## bare C54-TiSi2(001), surface Ti atom (bonded to H and 8 Si, and to Si of the adsorbate; level with the adsorbate-free surface's top heavy atom) beside intact adsorbed trisilylamine, coverage 0.64 per nm²
r2SCAN+rVV10 results
remark: the thin slab distorts; the surface is metastable, as it has a lower form; at best metastable, as a reacted form is lower; a bond of the surface opens
bond length Ti-H: 1.88 Å
shortest bond length Ti-Si: 2.56 Å
longest bond length Ti-Si: 2.93 Å
bond length Ti-Si (to the adsorbate): 2.63 Å